First-principles data

Calculations on the (100) surface of HfO₄Sn (space group Cmmm, #65) (6.8 Å thick) with LAK (remark: doubtful: it includes the strain energy of another functional's geometry) yield a surface energy of 1.06 J/m2.
Calculations on the (010) surface of Al₄TaTi (space group Amm2, #38) (3.9 Å thick) with DFT (LDA) yield a work function of 4.38 eV.
Calculations on the (110) surface of MnS (space group Fm-3m) (5.1 Å film) with PET-OMat-S (machine-learned potential) yield a surface energy of 0.79 J/m2.
With DFT-PBEsol, we obtain for the neutral V(Sb) defect (site 3 of 6) in Al₅GaSb₆ (space group Pm, #6) (24-site supercell, all Δμ = 0 relative to the elemental phases) (remark: doubtful) a formation energy of 3.25 eV.